{"formula": "ScTeI", "case": "isolated sheet", "xc": "WC+SOC", "m_e* [m_0]": 0.70}
{"formula": "zirconium ruthenium nitride (ZrRuN2)", "sg": "R-3m", "case": "+2% biaxial strain in the (0001) plane", "xc": "GGA-PBE", "lowest zone-center optical phonon frequency (negative if imaginary) [cm^-1]": 100.6}